The point defect In<sub>Zn</sub> in zinc selenide (ZnSe) (I-4m2) (6.25% In doping, -1% biaxial strain in the (001) plane) was studied in PBE, where its lattice constant a equals 4.012 Å, its lattice constant c equals 5.911 Å, its mean distance from the doped site to its 4 nearest neighbours equals 2.722 Å and its change in volume per atom equals 2.019 %.